Simulation summary

Within vdW-DF-cx, Hg1 Mg2 Te4 Zn1 (#8) is found to have a direction-averaged hole mass m$_{h}$ (harmonic mean) of 0.404 m_e.